Computed values

Compound  System  Functional  Remark  Result
bare Ru(0001) surface  band of the bend of CH bonded to two C, Pt and Ru (the 7th highest in wavenumber of 8 such; 2 modes per cell) at the reacting site after the step Pt(MeCp)Me3 → C9H15Pt* + H* (Pt(MeCp)Me3 dissociates at a C-H bond of the ring's methyl), computational cell 1.0 nm² in area  r2SCAN+rVV10  such values missed their lab check in r2SCAN+rVV10; the product may have lower forms  intensity-weighted ⟨ν̃_harm⟩ 755 cm⁻¹; harmonic frequency ω of the deuterated analog (D for H) 544 cm⁻¹
monoclinic ZrO2  Hf_{Zr}-O_{i} associate, charge -1, spin 1/2, about C1 symmetry, nucleus: O with 1 O at 2.04 Å, 1 Hf at 2.08 Å and 2 Zr at 2.15 to 2.21 Å, 2.04 Å from the atom with the most spin  r2SCAN on HSE06 geometries  this charge is never the stable one; in a test radical the isotropic part was over 25% off the all-electron value  isotropic ¹⁷O HFCC -71.5 MHz; axial component of the ¹⁷O hyperfine tensor, (A∥ − A_iso)/2 -63.6 MHz